Calculated properties

| formula | case | functional | remark | result |
|---|---|---|---|---|
| alpha-aluminium oxide | Cl_O–Si_Al pair, C1-symmetric defect with net charge 0 | RPBE at r2SCAN's lattice | - | mean Si–O distance (defect Si to 3 O neighbours) 1.741 Å |
| amorphous In-Ga-Zn oxide (In:Ga:Zn = 3:2:1) | In atom (bonded to 6 O; 2.82 Å from the defect) at interstitial H (charge -1; as H on metal; nearest metals In at 1.9 Å, In at 2.2 Å, In at 2.7 Å, In at 2.8 Å and Ga at 2.9 Å) | LAK on r2SCAN geometries | such values missed their lab check, which had only other elements; a learned potential made the glass; usually not the lowest form at this charge | C_Q(¹¹⁵In) 199 MHz |
| solid Os(C9H5F3N3)2(CO)2 (C9H5F3N3 has SMILES FC(F)(F)c1cc(-c2ccccn2)[n-]n1) | molecular crystal, space group P2/c, 4 formula units per primitive cell, an ordered model of a disordered crystal | rev-vdW-DF2 | this method missed its lab check on differences between like compounds; this functional's sublimation energies depend on the pseudopotentials | energy of sublimation in the static-lattice approximation 157.7 kJ mol⁻¹; solid-to-gas enthalpy change at 298 K 152.9 kJ mol⁻¹; rigid-molecule static sublimation energy (in-crystal molecular geometry) 179.9 kJ mol⁻¹; single-molecule energy change on optimisation in vacuo from the solid-state geometry -22.1 kJ mol⁻¹ |
| a single Zn adatom on 4H-SiC(0001), with one H on each top Si atom | - | transition-state theory on PBEsol | the same calculation in r2SCAN+rVV10 missed its lab check on barriers; a barrier under about 0.01 eV isn't resolved; the prefactor is assumed, and may be tenfold off; only a scale, as the barrier is under 3 kT | Γ_hop per path in the easiest direction at 25 °C 5.3e+12 s⁻¹; Γ_hop per path in the easiest direction at 100 °C 6.9e+12 s⁻¹; Γ_hop per path in the easiest direction at 250 °C 1e+13 s⁻¹; Γ_hop per path in the easiest direction at 400 °C 1.3e+13 s⁻¹ |
| amorphous indium gallium oxide with an atomic In:Ga ratio of 1:2 | Ga atom (bonded to 5 O; 2.64 Å from the defect) at an O vacancy holding two H (charge +2; as one H on metal and a hydroxyl; the missing O was bonded to 3 Ga; nearest metals Ga at 1.8 Å, Ga at 2.3 Å, Ga at 2.7 Å, Ga at 3.0 Å and Ga at 3.0 Å) | HSE06 on r2SCAN geometries | such values missed their lab check; a learned potential made the glass; the sign means little, as η is near 1 | nuclear quadrupole coupling constant C_Q of ⁷¹Ga 8.7 MHz |
| gaseous AlOF | name: fluorooxoaluminium | binary-encounter-Bethe (BEB) theory on G0W0 levels//ωB97X-D3(BJ) | not checked against measurements | total cross section for ionization by electron impact at 12 eV 0.243 Å²; total cross section for ionization by electron impact at 15 eV 0.945 Å²; total cross section for ionization by electron impact at 20 eV 2.06 Å²; total cross section for ionization by electron impact at 30 eV 3.77 Å²; total cross section for ionization by electron impact at 50 eV 5.31 Å²; total cross section for ionization by electron impact at 70 eV 5.78 Å² |
| Hf(NEtMe)4 adsorbed on bare Ti(0001) | intact molecule, surface coverage 0.64 nm^-2 | r2SCAN+rVV10 | the slab's magnetism is unchecked; the slab's magnetism is probably much exaggerated; at best metastable, as a reacted form is lower in r2SCAN+rVV10 | change in work function on adsorption (ΔΦ) -1.12 eV; modulus of the adsorbate's Hirshfeld-projected spin magnetic moment 0.82 Bohr magnetons |
| t-Hf0.5Zr0.5O2 (001) slab in vacuum (P42/nmc, 6 cation layers) | alternating Hf/Zr planes, 2 F substituting for each of 2 O per 26 Å² per side, indexed to a 3.6 × 3.6 × 5.2 Å cell | one-shot HSE06 on r2SCAN+rVV10 orbitals and geometries | this method missed its lab check; it may have no barrier to the lower form; only metastable; the k-mesh can miss a band edge | IP (bulk VBM, average of both sides) 9.43 eV |